Calculated properties

When β-phase Si3N4(10-10) with 4.5 nm⁻² NH2 and 4.5 nm⁻² NH, with 0.8 nm⁻² NH2 exchanged for F (1.32 nm² cell) is calculated with r2SCAN+rVV10 (remark: from a provisional projection), the mean ICOHP of the intact back bonds to N before the modification (surface Si bonded to 1 F of the added atoms) is -8.15 eV and the mean ICOHP of the intact back bonds to N after the modification (surface Si bonded to 1 F of the added atoms) is -8.57 eV.